compound  symmetry  case  method  remark  result
Dy-substituted polar orthorhombic Hf0.5Zr0.5O2 with Dy on 6.25% of cation sites and 1.56% of the O sites vacant to compensate it  -  stress-free, one quasi-random Hf15Zr15Dy2O63 cell  LDA  -  mean static permittivity (at fixed strain) 22.9; static permittivity along the long axis a (at fixed strain) 19.9; static permittivity along b (at fixed strain) 24.4; static permittivity along the polar axis c (at fixed strain) 24.2
Lu monovacancy on C15 Al2Lu(100) with Lu termination  -  ideal cut, lowest-energy termination  PBEsol  not checked against measurements; this ideal face wouldn't be stable in equilibrium  effective formation energy (against the bulk, stoichiometric crystal at 300 °C) -0.05 eV
Ga on Ti's site in amorphous Ti42C17N41  -  mean over sites  PBEsol on r²SCAN geometries  not checked against measurements; a learned potential made the glass; some hops end in hardly any well; some hops differ from the host atom's; sites were chosen for an easy hop of the host's atom  activation energy of the vacancy hop relative to Ti's own (barrier difference less binding) -1.19 eV
gas-phase oxidative addition Ir(C2H4)(acac) + NH3 → IrH(C2H4)(acac)(NH2)  -  acac: acetylacetonate  PW6B95-D3(BJ)//ωB97X-D3(BJ)  the same calculation in ωB97M-V missed its lab check on transition metals' reaction enthalpies  reaction enthalpy at 298 K -109.4 kJ/mol
a-Ta2O5 slab with 4.7 surface OH per nm²  -  methoxo(methyl)bis(methylcyclopentadienyl)hafnium adsorbed, 1.27 nm² cell  transition-state theory on ωB97M-V//r²SCAN+rVV10  not checked against measurements; one patch of a glass that a learned potential made; the adsorbed molecule has a nearly broken bond; the slab has a lower form  Arrhenius activation energy of molecular desorption (250 °C) 1.98 eV; log10 of the rate constant of molecular desorption in s⁻¹ (150 °C) -1.8; log10 of the rate constant of molecular desorption in s⁻¹ (250 °C) 2.7; log10 of the rate constant of molecular desorption in s⁻¹ (350 °C) 5.8; log10 of the rate constant of molecular desorption in s⁻¹ (450 °C) 8.0
monoclinic HfO2  -  Mo dopant on a Hf site (Mo_Hf), net spin 2 μB at charge 0 and 3 μB at charge -1  HISS  such barriers missed their lab check, and real ones can be far lower  classical capture barrier from the configuration-coordinate curves (electron capture at charge 0) 0.07 eV; Marcus capture barrier (electron capture at charge 0) 0.09 eV
gas-phase reaction InMe3(C2H4) → InMe3 + C2H4  -  -  CCSD(T)//PBE0-D3(BJ)  a ligand is only loosely held  bond dissociation enthalpy at 298 K 26.6 kJ/mol
amorphous phase of In-Ga-Zn-O with 5:1:6 cation stoichiometry  -  O atom (neighbours Zn at 1.93 Å (which has 4 O), In at 2.08 Å (5 O), In at 2.19 Å (6 O)), defect-free, quenched sample 3, 1 eV broadening, energy scale calibrated to ZnO's measured peak  r²SCAN with a full core hole  not checked against measurements; a learned potential made the glass  peak cross-section of the O K-edge absorption (1st of 4 peaks) 0.68 Mb; peak cross-section of the O K-edge absorption (2nd of 4 peaks) 0.62 Mb; peak cross-section of the O K-edge absorption (3rd of 4 peaks) 0.80 Mb; peak cross-section of the O K-edge absorption (4th of 4 peaks) 0.46 Mb
gas-phase reaction [YPh3]2 → 2 YPh3  -  -  r²SCAN-D4//PBE0-D3(BJ)  not checked against measurements  dissociation enthalpy at 298 K 285.6 kJ/mol
reactant complex (RC) of the protolysis RhF6(g) + HI(g) → RhF5I(g) + HF(g)  -  quartet  ωB97X-D3(BJ)  -  entropy at 298 K and 1 bar relative to the separated reactants -105.6 J/(mol K); F-I distance (shorter additional bond between the two reactants) 2.39 Å; F-I Mayer bond order (shorter additional bond between the two reactants) 0.33; F-I distance (longer additional bond between the two reactants) 2.63 Å; F-I Mayer bond order (longer additional bond between the two reactants) 0.13; total Hirshfeld charge on the first reactant's atoms -0.53 e
initially bare CoSi2(111), ending in a Si-Co-Si trilayer, after adsorbing 24.6 F per nm²  -  1.10 nm² cell  r²SCAN+rVV10  a rebuilt layer, which a real surface needn't reach  number of broken back bonds in the cell 33
polar orthorhombic (Pca21) Hf0.5Zr0.5O2 with Eu on 6.25% of the cation sites and compensating vacancies on 1.56% of the O sites  -  stress-free, one quasi-random Hf15Zr15Eu2O63 cell  r2SCAN  -  mean static permittivity (at fixed strain) 23.9; static permittivity along the long axis a (at fixed strain) 20.6; static permittivity along b (at fixed strain) 25.3; static permittivity along the polar axis c (at fixed strain) 25.8
a-InGaZnO4 obtained at a quenching rate of 3 K ps⁻¹  -  O atom (neighbours Ga at 1.84 Å (which has 3 O), Zn at 1.93 Å (4 O), In at 2.10 Å (6 O); 3.04 Å from the defect) at an O vacancy (charge +1; the missing O was bonded to 2 Ga and 1 Zn; nearest metals Ga at 1.6 Å, Zn at 1.7 Å, Ga at 2.1 Å, Zn at 3.6 Å and Zn at 3.6 Å)  r2SCAN  not checked against measurements; a learned potential made the glass; this form is never the stable one in HSE06  isotropic ¹⁷O hyperfine coupling -39.8 MHz; principal ¹⁷O hyperfine value (smallest in size) -28.3 MHz; principal ¹⁷O hyperfine value (middle in size) -28.7 MHz; principal ¹⁷O hyperfine value (largest in size) -62.4 MHz
H-covered In0.5Ga0.5P(001), 2×2 reconstructed  -  reaction H(g) + H* → H2(g) (abstraction by a radical) at a surface P atom, one H on each dimer, 1.28 nm² cell  r²SCAN+rVV10  not checked against measurements; one random arrangement of the alloy  reaction energy (from the separated reactants to the separated products) -1.35 eV
lone Zr atom on free-standing graphene with a V3 trivacancy  -  -  HSE06+rVV10 on r²SCAN+rVV10 geometries  the same calculation in r2SCAN+rVV10 missed its lab check  binding energy (at its deepest site, against the free atom, positive if bound) 9.51 eV; energy relative to the free atom (at the transition state for passing through) -9.51 eV; energy relative to an adatom on the pristine sheet (at its deepest site) -7.50 eV; energy relative to an adatom on the pristine sheet (at the transition state for passing through) -7.50 eV
a-Al2O3 slab with 7.2 surface OH per nm²  -  reaction OH* + BuCCH → C6H9* + H2O (BuCCH = 1-hexyne), 1.11 nm² cell, gas at 10 Pa  transition-state theory on r²SCAN+rVV10  not checked against measurements; one patch of a glass that a learned potential made; the slab has a lower form  Arrhenius activation energy of desorption of the gaseous product (250 °C) 1.07 eV; log10 of the prefactor of desorption of the gaseous product in s⁻¹ (250 °C) 16.7; log10 of the rate constant of desorption of the gaseous product in s⁻¹ (250 °C) 6.5
O-covered Mo(110) (0.50 ML, threefold sites, 2×1)  -  C atom (bonded to 3 H and Al, and to Mo of the surface) of intact adsorbed AlMe3, coverage 0.89 per nm²  PBEsol ΔSCF on r²SCAN+rVV10 geometries  not checked against measurements; at best metastable, as a reacted form is lower  core-level C 1s binding-energy shift (relative to C bonded to 3 H and Al in gaseous AlMe3, after adding the adsorbate-free surface's work function) -0.95 eV
gas-phase reaction ZnH(OMe) → ZnH + OMe  -  -  a collision-limit estimate on ωB97M-V//PBE0-D3(BJ)  not checked against measurements  log10 of an upper bound on the high-pressure rate constant in s⁻¹ (200 °C) -22.0; log10 of an upper bound on the high-pressure rate constant in s⁻¹ (300 °C) -15.1; log10 of an upper bound on the high-pressure rate constant in s⁻¹ (400 °C) -10.3
PdSi  Pnma  0.2 at.% excess Si  RPBE + dilute-defect thermodynamics  the same calculation in r2SCAN missed its lab check on diffusion in compounds  effective activation energy at 300 °C of diffusion by the Pd vacancy, formation plus migration (along b) 1.50 eV; effective activation energy at 300 °C of diffusion by the Si vacancy, formation plus migration (along b) 2.21 eV; effective activation energy at 300 °C of diffusion by the Pd antisite-vacancy pair, formation plus migration (along b) 4.94 eV; effective activation energy at 300 °C of diffusion by the Pd interstitial, formation plus migration (along b) 3.75 eV; effective activation energy at 300 °C of diffusion by the Si interstitial, formation plus migration (along b) 2.30 eV
amorphous In-Ga-Zn oxide (In:Ga:Zn = 1:2:1)  -  O atom (bonded to 1 In, 1 Ga and 1 Zn; to 1 In, 1 Ga and 2 Zn without the defect; 2.77 Å from the defect) at interstitial H (charge -1; as H on metal; nearest metals Zn at 1.6 Å, Ga at 1.8 Å, In at 3.1 Å, Ga at 3.2 Å and Ga at 3.2 Å)  r2SCAN  not checked against measurements; a learned potential made the glass; usually not the lowest form at this charge; without the cell's charged background, about 0.2 eV higher per unit of positive charge; with the core hole its sign may differ  initial-state O 1s binding-energy shift (relative to its element's mean in the defect-free film) -0.74 eV; initial-state O 1s binding-energy shift (relative to the same atom without the defect) -0.49 eV
reaction CH3CH* → CH3C* + H* on δ-Ni2Si(100)  -  -  non-spin-polarized r²SCAN+rVV10//rev-vdW-DF2  the same calculation in rev-vdW-DF2 missed its lab check; these minima needn't be the lowest  forward barrier from the local minimum just before the transition state 0.393 eV; reverse barrier from the local minimum just after the transition state 0.091 eV
non-crystalline In-Zn oxide of metal composition In:Zn = 1:3  -  In atom (with a share of the trapped electrons; neighbours O at 2.07, 2.12, 2.15 and 2.21 Å; nearest metal Zn at 2.84 Å; 2.03 Å from the defect) at an O vacancy (charge 0; the missing O was bonded to 2 In and 2 Zn; nearest metals Zn at 1.6 Å, In at 2.0 Å, Zn at 2.2 Å, In at 2.6 Å and Zn at 2.7 Å)  HSE06 ΔSCF on r²SCAN geometries  not checked against measurements; a learned potential made the glass; it may ionize in a larger cell  core-level In 3d binding-energy shift (relative to its element's mean in the defect-free film) -0.43 eV
gas-phase reaction NFCl2 → NFCl + Cl  -  -  ωB97M(2)//PBE0-D3(BJ)  not checked against measurements  bond dissociation enthalpy at 298 K 148.8 kJ/mol
clean Ru(0001)  -  surface Ru atom (bonded to 9 Ru, and to N of the adsorbate; 0.1 Å above the adsorbate-free surface's top heavy atom; one of 2 alike) beside reacted SiH(NMe2)3 (split into C6H18N3Si (on Ru) and H (on Ru)), coverage 0.99 per nm²  r²SCAN+rVV10  other products may be lower  shortest bond length Ru-Ru 2.61 Å; longest bond length Ru-Ru 2.81 Å; bond length Ru-N (to the adsorbate) 2.24 Å